{"formula": "non-crystalline Ga-Zn oxide of metal composition Ga:Zn = 5:1", "case": "Zn atom (neighbours O at 1.89, 1.92 and 1.97 Å; nearest metal Ga at 2.91 Å; 2.0 Å from the defect) at an O vacancy holding one H (charge 0; as H on metal; the missing O was bonded to 2 Ga and 1 Zn; nearest metals Ga at 1.8 Å, Zn at 2.0 Å, Ga at 2.2 Å, Ga at 2.6 Å and Ga at 2.8 Å)", "xc": "LAK on r2SCAN geometries", "remark": "a learned potential made the glass; this form is never the stable one in HSE06", "integrated s spin density within the atom's PAW sphere [electrons]": 0.030, "p-orbital spin population in the atom's PAW sphere [electrons]": 0.035, "atomic d spin population ρd within the PAW radius [electrons]": 0.010}
{"formula": "amorphous In-Ga-Zn oxide (In:Ga:Zn = 5:1:6)", "case": "O atom (bonded to 2 In and 2 Zn; 3.86 Å from the defect) at an O vacancy holding one H (charge -1; as H on metal; the missing O was bonded to 1 In, 1 Ga and 1 Zn; nearest metals Ga at 1.6 Å, In at 2.2 Å, Zn at 2.9 Å, In at 3.3 Å and In at 3.5 Å)", "xc": "r2SCAN", "remark": "such values missed their lab check; a learned potential made the glass; it may ionize in a larger cell; metals trap two of the electrons, and in HSE06 such forms are almost never as stable as charge +1", "C_Q (e²qQ/h) of ¹⁷O [MHz]": 4.76, "quadrupole asymmetry parameter η": 0.59}